Computed values

Ti2Ge (titanium germanide) (P-62m, no. 189), (11-21) slab by RPBE → DFT-RPBE adsorption energy E_ads of Cl -2.69 eV, RPBE-calculated adsorption energy E_ads for OH -2.45 eV, RPBE-calculated ΔE_ads(Cl) − ΔE_ads(OH) -0.245 eV
Y8Ta8Pt48O (I4mm), no spin by r²SCAN → formation enthalpy -0.86 eV atom⁻¹
Gd2MgPtO6 (P21/c) by r²SCAN → D_calc 8.89 g/cm^3, signed distance to the hull of all other phases (positive above) -1 meV atom⁻¹, cohesive energy 5.97 eV atom⁻¹
EuO (europium oxide) (Fm-3m, no. 225) by r²SCAN → formation enthalpy -3.03 eV atom⁻¹; vs measured: formation enthalpy -141.3 kcal/mol, or -3.064 eV/atom (oxygen bomb calorimetry)